Q: What does r2SCAN+rVV10 give for the (012) face of Sb(N$_{3}$)Cl$_{4}$ (P2$_{1}$/c)?
A: The surface energy per unit area is 0.11 J/m2.

Q: What does r²SCAN give for Ge$_{3}$As$_{2}$P (C2/m)?
A: The bulk modulus K is 25 GPa.

Q: What does r²SCAN give for the (201) face of Y$_{4}$ZrN$_{5}$ (C2/m)?
A: The surface energy per unit area is 1.60 J/m2.

In the lab, Sn (I41/amd) shows a mean surface energy of 0.69 J/m².
Q: What does r²SCAN give for the (100) face of β-elemental tin?
A: The surface energy per unit area is 0.50 J/m2.

Task: estimate the a model fitted to full electron-phonon transport (PBEsol, on bands fitted to HSE06's) result for TbHBr$_{2}$ (P6$_{3}$/mmc).
Answer: peak directionally averaged thermoelectric power factor for electrons, predicted by a model fit to full matrix elements 8.3 μW/(cm K²)

Q: What does r²SCAN give for KNb$_{6}$Se$_{8}$ (P$\bar{3}$)?
A: The shear modulus G is 52 GPa and the E is 129 GPa.

Q: What does r²SCAN give for Sc$_{4}$Ga$_{2}$O (Fd$\bar{3}$m)?
A: The atomic volume is 17.3 A^3/atom.

Q: What does r²SCAN give for Zr3MnOs2 (P4/mmm) (remark: the magnetic order is undecided)?
A: The highest magnetic moment on any atom is 3.39 μB, the saturation magnetisation μ_0M_s is 0.23 T, the abs((N_↑ − N_↓)/(N_↑ + N_↓)) at E$_{F}$ is 26 % and the energy of the lowest non-ferromagnetic order relative to the ferromagnetic state is 1 meV per magnetic atom.

Q: What does PBEsol, from the optical spectrum give for Co$_{7}$Ni$_{3}$ (Amm2) (wavelength: 555, thickness: 10)?
A: The intraband plasma energy ħω_p is 5.99 eV.

Task: estimate the r2SCAN+rVV10 result for chalcopyrite BeSiP$_{2}$.
Answer: shear modulus G 76 GPa and E 183 GPa

Q: What does r²SCAN give for NaHf3N4 (P63/mmc)?
A: The net magnetization is 0.00 μB/atom.

Q: What does harmonic phonons in HSE06 (with PBEsol+U's Born charges) give for Mg3Fe2O7 (Cmc21)?
A: The average phonon frequency (HSE06) is 382 cm⁻¹, the HSE06 zero-point energy is 71.0 meV atom⁻¹, the HSE06 frequency of the lowest cell-doubling zone-boundary mode (imaginary modes shown as negative) is 69 cm⁻¹, the highest phonon wavenumber from the HSE06 hybrid functional is 756 cm⁻¹, the one-dimensional root-mean-square displacement of magnesium at 0 K (HSE06) is 0.053 Å and the HSE06 mean force constant of Mg is 146.7 N/m.